Computed values

compound; space group; case; theory; remark; result
amorphous In-Ga-Zn-O (In:Ga:Zn = 2:1:1); -; O atom (neighbours Ga at 1.82 Å (which has 4 O), In at 2.10 Å (5 O), In at 2.17 Å (6 O)), defect-free, quenched sample 5; HSE06 ΔSCF on r²SCAN geometries; "not checked against measurements; a learned potential made the glass"; core-level O 1s binding-energy shift (relative to its element's mean in the defect-free film) 0.09 eV
Ga1 In1 O4 Zn1; P2/m, #10; tin-for-indium substitution paired with a vacant zinc site, Ga and Zn ordered in rows, charge -1, on the In site with 6 O at 2.17 to 2.23 Å; r2SCAN; such values missed their lab check; "initial-state O 1s binding-energy shift from the perfect crystal (one atom 1.0 Å from the defect's centre) -0.58 eV; initial-state O 1s binding-energy shift from the perfect crystal (one atom 2.2 Å from the defect's centre) -1.17 eV; initial-state O 1s binding-energy shift from the perfect crystal (one atom 2.5 Å from the defect's centre, the lower in value of 2 sorts there) 0.05 eV; initial-state O 1s binding-energy shift from the perfect crystal (one atom 2.5 Å from the defect's centre, the higher in value of 2 sorts there) 0.12 eV; initial-state O 1s binding-energy shift from the perfect crystal (one atom 3.0 Å from the defect's centre) 0.01 eV; initial-state O 1s binding-energy shift from the perfect crystal (one atom 3.1 Å from the defect's centre) -0.01 eV"
diamond cubic Si; Fd-3m; I on Si's site, charge +1, no free-carrier scattering, 1e20 defects/cm³; r²SCAN + T-matrix and Boltzmann transport; "this method missed its lab check on dopants that give free carriers; rough, as its electronic state depends on the k-points"; "reduction of the lattice thermal conductivity at 300 K 66 %; added thermal resistivity at 300 K 12 m K/kW"
bare wurtzite ZnO(10-10); -; reaction Zn(OCH3)* + CH3OH(g) → Zn(OCH3)2* + H* (on O) at a top Zn atom (originally bonded to 3 O), 1.34 nm² cell; HSE06-D3(BJ)//r²SCAN+rVV10; "not checked against measurements; a state may be metastable"; reaction energy of the ligand's uptake -1.42 eV
gaseous GeH(vinyl); -; name: hydrido(vinyl)germanium; CCSD(T)//ωB97X-D3(BJ); not checked against measurements; "vertical ionization energy 8.88 eV; adiabatic ionization energy (the cation is rearranged) 7.45 eV; vertical electron affinity 0.89 eV; adiabatic electron affinity 0.99 eV; anion vertical detachment energy 0.99 eV"
clean α-Al2O3(0001) surface; -; "surface Al atom (bonded to 3 O, and to C of the adsorbate; 0.4 Å above the adsorbate-free surface's top heavy atom) beside reacted GaEt3 (split into C4H10Ga (on Al and O) and C2H5 (on Al)), coverage 0.73 per nm²"; r²SCAN ΔSCF on r²SCAN+rVV10 geometries; "its lab check passed, but had no case like this; other products may be lower"; "core-level Al 2p3/2 binding-energy shift (relative to the substrate's own line) -0.08 eV; initial-state part of the Al 2p3/2 shift (relative to the substrate's own line) -0.23 eV; final-state (screening) part of the Al 2p3/2 shift (relative to the substrate's own line) 0.15 eV"
clean (100) surface of TiN; -; "(benzene)(1,3-cyclohexadiene)ruthenium adsorbed on a full inhibitor layer of acetylacetone (enol) (bound by Hacac → C5H7O2* + ½ H2; 3.4 per nm²), less one molecule per cell,, 1.78 nm² cell"; optB88-vdW//r²SCAN+rVV10; "not checked against measurements; its electronic state is in doubt"; molecular adsorption energy (negative if bound) -0.75 eV
electron-attachment-induced dissociation of gaseous FeS into S⁻ and a neutral iron atom; -; -; r²SCAN-D4//ωB97X-D3(BJ); not checked against measurements; thermochemical threshold energy at 0 K 1.78 eV
perovskite-phase CaHfO3; -; stress-free, space group Pnma, pseudocubic axes a ≤ b ≤ c, single domain at 0 K and fixed strain; r²SCAN+rVV10 with PBEsol's Born charges and ε∞; not checked against measurements; "permittivity between fields of ±1 MV/cm (along a) 34.5; polarization induced by 1 MV/cm (along a) 2.96 μC/cm²; energy density stored at 1 MV/cm (along a) 1.47 J/cm³"
Rh1 Si1(201) surface; Pnma, #62; outer planes as cut: Si/Rh/RhSi/RhSi at depths of 0.0/0.3/0.6/1.6 Å, axes: 5.6 × 3.1 × 6.4 Å; RPBE//rev-vdW-DF2; not checked against measurements; surface energy 2.08 J/m²
oxidation in water of the germanium–hydrogen bond of Ge(GeH3)F2-H, a cluster representing germanium, by H2O2; -; 3 further explicit waters, etchant at 1 mol/L, an alternative to the lowest path found, one-step oxidation; r²SCAN-D4/SMD//B3LYP-D4; "this method missed its lab check; a closed shell was kept, though an open one is lower; ωB97M-V's barriers for Ge and SiGe are far above those from measured etch rates"; Gibbs energy barrier at 25 °C (largest rise from the reactants or any minimum reached first) 89.2 kJ/mol
initially bare cubic TaN(100), after replacing 1.3 N per nm² by O; -; 0.77 nm² cell; r²SCAN+rVV10; "a rebuilt layer, which a real surface needn't reach; r2SCAN+rVV10's magnetism here may be an artefact; the starting surface has a lower form"; "mean Bader charge before the modification (surface Ta bonded to 1 O of the added atoms) 1.90 e; mean Bader charge after the modification (surface Ta bonded to 1 O of the added atoms) 2.52 e; mean length of the intact back bonds to N before the modification (surface Ta bonded to 1 O of the added atoms) 2.220 Å; mean length of the intact back bonds to N after the modification (surface Ta bonded to 1 O of the added atoms) 2.208 Å"
α-cristobalite SiO2(101) with 4.9 Q³ silanols/nm²; -; "C atom (in C12H31MoN4; bonded to 3 H and C; C-C 1.53 Å; one of 3 alike) of the adsorbed product of the step O-H* + Mo(NtBu)2(NMe2)2 → O-Mo(NtBu)(NHtBu)(NMe2)2*, coverage 0.61 per nm²"; PBEsol ΔSCF on r²SCAN+rVV10 geometries; "its lab check passed, but had no case like this; the product may have lower forms"; core-level C 1s binding energy (from the vacuum level of the adsorbate-free surface, calibrated to one measured line) 289.96 eV
Al1 Cu3; Pmmn, #59; substitutional Al on the Cu sublattice paired with a single Cu vacancy, with the a axis shorter than b; r²SCAN + transition-state theory with r²SCAN vibrations; "this method missed its lab check on diffusion in compounds; a lower path may exist"; log10 of the defect's own diffusion coefficient in cm²/s at 300 °C (along a) -10.7
HF-mediated Si–O bond scission in the SiO2 model cluster Si(OSiH3)(OH)2-OSiH3 in water; -; 6 further explicit waters, etchant at 1 mol/L, associative path; ωB97M-V/SMD//B3LYP-D4; this method missed its lab check; electronic energy of the product complex relative to the separated reactants -61.0 kJ/mol
Ta(NtBu)(NEt2)3 adsorbed on amorphous HfO2 with 6.7 OH per nm²; -; coverage 0.42 per nm², reacted: TaC16H40N4 (with H from the surface, on O); HSE06-D3//r²SCAN+rVV10; "not checked against measurements; one small patch, and a learned potential made the glass; other products may be lower"; reactive adsorption energy from the gas (negative if exothermic) -2.03 eV